Simulation summary

Task: estimate the TASK result for NaCaCoH6 [F-43m] (remark: doubtful).
Answer: mh* (harmonic average over directions) 7.934 m_0

Q: What does optB88-vdW give for MgIn2HfO6 [R-3] (-1.5% uniaxial strain along [1-100]) (remark: doubtful)?
A: The mh* (harmonic average over directions) is 1.635 m_0.

Q: What does BLYP give for Al2AgLiSe4 [I-42m] (remark: doubtful)?
A: The mh* (harmonic average over directions) is 0.977 m_0.

Q: What does TM give for BaCrO4 [I41/a] (-1.5% uniaxial strain along [100]) (remark: doubtful)?
A: The mh* (harmonic average over directions) is 2.485 m_0.